When Au3Pd3Sc2 (space group R32) is calculated with r2SCAN, the absorption of a small sphere in water (400 to 700 nm) is 13 μm²/μm³ and the absorption of a small sphere in water (700 to 1350 nm) is 5.8 μm²/μm³. When RuCoTaSc (space group F-43m) is calculated with r2SCAN, the absorption of a small sphere in water (400 to 700 nm) is 9.0 μm²/μm³ and the absorption of a small sphere in water (700 to 1350 nm) is 5.1 μm²/μm³.